Computed values

Task: estimate the DFT-r2SCAN result for an In atom (bonded to 6 O; 3.08 Å from the defect) at interstitial H (charge -1; as H on metal; nearest metals Zn at 1.6 Å, Zn at 1.7 Å, Ga at 2.7 Å, Zn at 3.1 Å and In at 3.1 Å) in underdense amorphous InGaZnO4 of density 5.24 g/cm³ (remark: such values missed their lab check, which had only other elements; a learned potential made the glass; usually not the lowest form at this charge).
Answer: ¹¹⁵In NMR quadrupolar coupling parameter C_Q 103 MHz and EFG asymmetry parameter η 0.46